FePt2Ni(110) surface (space group P4/mmm, #123), 3.8 Å thin film by GGA-PBE → WF 5.20 eV